Calculations on a phosphorus atom occupying an oxygen lattice site (PO) (next to 3 Nb) in R-Nb2O5 (sublattice concentration 1/30) with r2SCAN meta-GGA yield a substitution energy of 6.8 eV. With PET-MAD-S 1.6 (machine-learned potential), we obtain for a zinc atom occupying a silver lattice site (ZnAg) (next to 12 Ag) in PtAg4 [R-3m] (sublattice concentration 1/28) a substitution energy of -0.1 eV.